DFT results

Crystal, Symmetry, Case, Functional, Remark, Surface energy per unit area [J m-2]
chalcopyrite MgSnP2(211) surface, -, -, r²SCAN+rVV10, -, 0.99
PdAgBi, P63/mmc, (10-12) surface, r²SCAN+rVV10, -, 0.71
SiPCl(0001) surface, #160, -, r²SCAN+rVV10, -, 0.11
Pd3Bi4(10-1) surface, #12, -, r²SCAN, -, 0.58
WBSe3(0001) surface, #164, -, r²SCAN+rVV10, -, 0.14
BaCu6Si2(131) surface, #63, -, r²SCAN, -, 1.14
KMnSe2(112) surface, #119, -, r²SCAN, -, 0.35
La2NiN, Cmcm, "(101) surface, no spin", r²SCAN, -, 0.75
Sr6SnO8, Fm-3m, (100) surface, r²SCAN, -, 0.61
ScCo(110) surface, #221, -, r²SCAN, -, 1.98
AgCdBr3(01-15) surface, #148, -, r²SCAN, perhaps lowered by a distortion, 0.11
Na6BiS2(10-10) surface, #164, -, r²SCAN+rVV10, -, 0.35